compound	space group	system	method	result
Ba2AuP	R-3m	(11-20) surface, 18.5 Å film	MACE-MPA-0 (machine-learned potential)	surface energy 0.5 J/m²
Ta3NbC2N2	P-6m2	neutral C vacancy, 32-atom cell	HSE	density of states within about 0.4 eV of the Fermi level 0.363 states/eV per atom